r2SCAN+D3(BJ) run on TiCu2Ag2S4 (space group I-42m, No. 121), Sc_Ti defect, 1 out of 4 finished: ΔE_sub = 0.44 eV
DFT-PBEsol run on Zr3PdCu2Al3 (space group P-62m), Au substituting for Cu, 1 in 12 finished: ΔE_sub = -0.68 eV
DFT-HSE06 run on NiLiK2F6 (space group Fm-3m, No. 225), Sr_K defect, 1 out of 6 finished: density of states N(E) averaged over approximately E_F ± 0.4 eV = 0.000 states/eV per atom, net magnetic moment of the simulation cell (spin only) = 4 Bohr magnetons, maximum site-projected spin moment = 1.790 Bohr magnetons
DFT-r2SCAN run on MgZn3O4 (space group C2/m), Ni substituting for Zn (site 2 of 2), 16.7% Ni finished: lattice parameter a = 10.94 Å, lattice parameter b = 6.586 Å, lattice parameter c = 5.469 Å, ⟨d_NN⟩ (dopant site, 4-fold coordination) = 1.973 Å, relative change in mean atomic volume = -0.640 %
MACE-MPA-0 (machine-learned potential) run on CoScP (space group Pnma, No. 62), neutral V_Co defect, relative to the pure elements, supercell of 24 atoms finished: E_form = 1.40 eV
DFT-PBEsol run on GaBiO3 (space group Pcca, No. 54), Al_Ga defect, 25% Al-doped finished: computed maximum gap around the Fermi energy = 1.936 eV, computed energy separation between the highest filled and lowest empty states = 1.936 eV
DFT-r2SCAN run on Fe5Si3 (space group P63/mcm), Au substituting for Si, 1 in 12 finished: ΔE_sub = 2.02 eV
DFT (LDA) run on Cu2Ti (space group Fd-3m, No. 227), Co_Cu defect, 1 out of 16 finished: density of states N(E) averaged over approximately E_F ± 0.4 eV = 1.200 states/eV per atom, spin polarization near E_F = 28.51 %, net magnetic moment of the simulation cell (spin only) = 10.15 Bohr magnetons, maximum site-projected spin moment = 1.103 Bohr magnetons
DFT-r2SCAN run on Hg2Zn2BeTe5 (space group Pm, No. 6) finished: ΔE_f = -0.35 eV atom⁻¹
DFT-HSE06 run on Ti10Sn7 (space group P-31m), (10-11) surface, 8.7 Å film finished: work function = 3.80 eV
MVS run on Sn2Ag4Au3 (space group C2/m, No. 12) finished: computed energy gap = 0.00 eV
DFT-HSE06 run on PtIrBaO6(11-20) surface (space group P312, No. 149), 10.6 Å slab finished: E_vac − E_VBM = 6.19 eV
DFT-r2SCAN run on Z phase (CrNbN), Se_N defect, 1 out of 8 finished: lattice parameter a = 2.970 Å, lattice parameter c = 9.475 Å, ⟨d_NN⟩ (dopant site, 6-fold coordination) = 2.879 Å, relative change in mean atomic volume = 25.44 %
DFT-r2SCAN run on TiMo3 (space group Immm) finished: volume per atom = 15.6 Å³/atom
DFT-PBEsol run on Al2Zr3 (space group P42/mnm, No. 136), Ti_Zr defect (site 2 of 3), 1 out of 24 finished: density of states N(E) averaged over approximately E_F ± 0.4 eV = 1.025 states/eV per atom
DFT-HSE06 run on PtTeSe4, 2D sheet finished: E_vac − E_VBM = 5.38 eV
DFT-HSE06 run on RhIr(110) surface (space group Pmmn, No. 59), 8.8 Å slab finished: work function = 5.32 eV
HISS run on Ni3Pt2Co(010) surface (space group Cm, No. 8), 6.6 Å slab finished: net spin moment = 1.03 μB per atom
MS2 run on ordered Zr0.75Hf0.25O2 (space group Pmm2, No. 25), N_O defect (site 1 of 6), 12.5% N-doped finished: net magnetic moment of the simulation cell (spin only) = 1 Bohr magnetons, maximum site-projected spin moment = 0.543 Bohr magnetons
DFT-r2SCAN run on Ga2Ag3(0001) surface (space group R-3, No. 148), 10.7 Å slab finished: density of states N(E) averaged over approximately E_F ± 0.2 eV = 0.274 states/eV per atom
DFT-PBEsol run on Sc2AsTe (space group R-3m), (11-20) surface, 13.8 Å film finished: E_surf = 1.14 J/m^2
MS-B86bl run on AlAuNb(11-20) surface (space group P-6m2, No. 187), 6.6 Å slab (remark: doubtful: it includes the strain energy of another functional's geometry) finished: E_surf = 1.80 J/m^2
DFT (LDA) run on B2 AgSc(110) surface (space group Pm-3m, No. 221), 7.2 Å slab finished: density of states N(E) averaged over approximately E_F ± 0.2 eV = 1.226 states/eV per atom
DFT-HSE06 run on Eu3B2O6 (space group R-3c, No. 167), neutral V_B defect, 44-atom simulation cell finished: computed maximum gap around the Fermi energy = 1.856 eV, computed energy separation between the highest filled and lowest empty states = 0.224 eV, net magnetic moment of the simulation cell (spin only) = 81 Bohr magnetons, maximum site-projected spin moment = 6.791 Bohr magnetons